- RbKAgAs (P21/m): DFT-HSE06 mean distance from As to its 2 nearest neighbours 2.548 Å